{"formula": "EuRu2Si2", "sg": "I4/mmm", "xc": "r²SCAN", "formation enthalpy [eV atom⁻¹]": -0.82}
{"formula": "Li6Mn4As5", "sg": "C2", "xc": "r²SCAN", "formation enthalpy [eV atom⁻¹]": -0.69}
{"formula": "VCrNi2Si2", "sg": "P2_1/m", "xc": "r²SCAN", "formation enthalpy [eV atom⁻¹]": -0.53}
{"formula": "SrZnOF2", "sg": "Cmcm", "xc": "r²SCAN+rVV10", "formation enthalpy [eV atom⁻¹]": -3.01}